First-principles data

tetragonal ZrH2 (101)/hexagonal Ru (0001), fit 3 by r²SCAN+rVV10 → work of separation 3.60 J/m2, minimum interfacial distance 1.79 Å, work function difference (film minus the substrate) -1.33 eV
hexagonal WC (10-10)/cubic ZnGa2O4 (110) by r²SCAN+rVV10 with HSE06 band edges (remark: this method failed a lab check: a barrier's change between two metals on one substrate) → Schottky barrier height for electrons 1.36 eV, Schottky barrier height for holes 3.05 eV
Sn0.125Ge0.875–Si0.78125Ge0.125Sn0.09375 heterointerface, coherently strained to (001)-oriented Ge0.96875Sn0.03125 by HSE06+SOC → barrier height for holes going from the first layer to the second layer 0.553 eV, calculated band gap of the second layer 0.549 eV
cubic Au (100)/orthorhombic Cu3Sn (001) by r²SCAN+rVV10 → work of separation 2.20 J/m2, minimum interfacial distance 2.54 Å, work function difference (film minus the substrate) 0.586 eV
orthorhombic SrRuO3 (010)/cubic CuS2 (100) by r²SCAN+rVV10 → work of separation 1.62 J/m2, minimum interfacial distance 2.28 Å, work function difference (film minus the substrate) -0.326 eV
Sc10Pb4N3 (space group I4/mmm) by r²SCAN → heat of formation -1.14 eV per atom
Pd2Si on an InGaP2 (110) substrate by r²SCAN → interface energy per unit area 0.917 J/m2
rhombohedral PtCoO2 (0001)/orthorhombic BaTiO3 (100), fit 2 by r²SCAN+rVV10 with HSE06 band edges (remark: this method failed a lab check: a barrier's change between two metals on one substrate) → Schottky barrier height for electrons 0.173 eV, Schottky barrier height for holes 3.34 eV